Simulation summary

tetragonal YCuNiB2C (space group I-4m2) was studied in LDA, where its ΔEf equals -0.4 eV per atom.

Within WC, orthorhombic ordered Ga0.2Al0.8N (space group Imm2) (remark: doubtful: it includes the strain energy of another functional's geometry) is found to have a ΔEf of -1.5 eV per atom.

Within r²SCAN, CrFe4Cu (space group F-43m) is found to have a ΔEf of 0.4 eV per atom.

tetragonal lanthanum chromate(V) (space group I41/a) was studied in HSE, where its ΔEf equals -2.6 eV per atom.

trigonal SrAg2Se2 (space group P-3m1) was studied in LDA, where its ΔEf equals -0.9 eV per atom.

ScNiCuAl (space group F-43m) was studied in HSE, where its ΔEf equals -0.5 eV per atom.

TiNiSi2 (space group P4/nmm) was studied in GGA-PBEsol, where its ΔEf equals -0.7 eV per atom.

Within rSCAN, Cs3FBr2 (space group P-3m1) (remark: doubtful: it includes the strain energy of another functional's geometry) is found to have a ΔEf of -2.3 eV per atom.

Within HSE, BaMnSO (space group P21/m) is found to have a ΔEf of -2.1 eV per atom.

Within r2SCAN+rVV10, hexagonal HfSTe (space group P63mc) is found to have a ΔEf of -1.4 eV per atom.

Within RPA@r2SCAN, orthorhombic Rh3PtB4 (space group C222) is found to have a ΔEf of 0.1 eV per atom.

orthorhombic CaSn4S5 (space group Immm) was studied in vdW-DF3-opt1 (remark: doubtful: it includes the strain energy of another functional's geometry), where its ΔEf equals -0.9 eV per atom.

hexagonal Ta3V2CN4 (space group P-6m2) was studied in HSE (remark: doubtful: it includes the strain energy of another functional's geometry), where its ΔEf equals -1.0 eV per atom.

Within HSE, tetragonal SrScSb (space group I4/mmm) is found to have a ΔEf of -0.9 eV per atom.

Sr2Sb2O2S3 (space group C2/m) was studied in GGA-PBEsol, where its ΔEf equals -1.6 eV per atom.

Within LDA, monoclinic Al6C3TeS2 (space group C2) (remark: doubtful: it includes the strain energy of another functional's geometry) is found to have a ΔEf of -0.4 eV per atom.